Simulation summary

At the r2SCAN+D3(BJ) level, the neutral tellurium vacancy (VTe) (site 1 of 4) in triclinic Sb2SeTe2 (P1, #1) (30-site supercell) shows a mean outward shift of the defect site's first shell of neighbours of -0.194 Å and a largest shift of a host atom of 0.621 Å. At the optB88-vdW level, a 2D sheet of rhombohedral ordered PtS0.5Te0.5 (R3m, #160) (1L) shows a density of states within about 0.2 eV of the Fermi level of 0.578 states/eV per atom. According to PBEsol, a (10-10)-oriented surface of hexagonal CdTe (thickness t = 12.1 Å) (remark: doubtful: it includes the strain energy of another functional's geometry) has a surface energy of 0.3 J/m2. At the PBEsol level, monoclinic titanium zirconium tin sulfide TiZr2SnS8 (C2/m, #12) shows a mean distance from Sn to its 6 nearest neighbours of 2.579 Å and a mean distance from Zr to its 6 nearest neighbours of 2.550 Å. At the r2SCAN level, In6SbAs4P (Cm) shows a calculated gap between filled and empty levels of 0.155 eV. At the HSE06@PBE level, monoclinic silver tantalum oxide Ag2Ta8O21 (C2/m, #12) shows a calculated widest gap near the Fermi level of 4.242 eV and a calculated gap between filled and empty levels of 4.242 eV. At the LDA level, a (001)-oriented surface of cubic cadmium oxide CdO (Fm-3m, #225) (thickness t = 7.0 Å) shows a density of states within about 0.2 eV of the Fermi level of 0.066 states/eV per atom. According to PET-OMat-S (machine-learned potential), the neutral tin vacancy (VSn) (site 1 of 3) in trigonal ordered Si0.5Sn0.5 (P3m1, #156) (24-atom host supercell, Si-rich regime) has a defect formation energy of 2.3 eV. At the PBE+D3(BJ) level, an arsenic-for-sulfur substitution (AsS) (site 3 of 3) in trigonal ordered HfS1.5Se0.5 (P3m1, #156) (sublattice concentration 1/12) shows a substitution energy of 2.7 eV. According to PBEsol, Mg substituting for Li (next to 1 Bi, 10 Li and 3 Sb) in Li6SbBi (R-3m) (under -0.5% of biaxial strain in the (0001) plane ({111} on the underlying cubic axes), 1 in 24) (remark: doubtful) has a net spin moment of the cell of 0.233 μB and a largest spin moment on one atom of 0.004 μB. At the WC level, a (110)-oriented surface of L10 NiPt (P4/mmm, #123) (thickness t = 9.5 Å) shows a net moment of 0.6 μB/atom. At the PBE+D3 level, a 2D sheet of monoclinic ordered BiSbSe1.5Te1.5 (C2/m, #12) (1L) shows an electron affinity of 4.6 eV. According to MACE-MPA-0 (machine-learned potential), monoclinic scandium tantalum oxide ScTaO4 (C2/m, #12) (remark: without LO-TO splitting) has a top optical phonon of 827 cm-1. According to PBE, a (001)-oriented surface of orthorhombic nickel silicide NiSi (Pmmn, #59) (thickness t = 18.7 Å) has a density of states within about 0.2 eV of the Fermi level of 0.353 states/eV per atom. According to PET-MAD-S 1.6 (machine-learned potential), rhombohedral InBGaAl2P5 (R3m, #160) has a shear modulus (Hill average) of 48.36 GPa, a Young's modulus (Hill average) of 121.9 GPa, an elastic constant C11 of 146.1 GPa, an elastic constant C12 of 52.41 GPa, an elastic constant C13 of 42.78 GPa and an elastic constant C33 of 198.7 GPa. At the PW91 level, Pt (Fm-3m) shows a bulk modulus of 247 GPa. In experiments on Pt (Fm-3m), the bulk modulus is 276.4 GPa (300 K, isothermal, reduced from shock-wave data).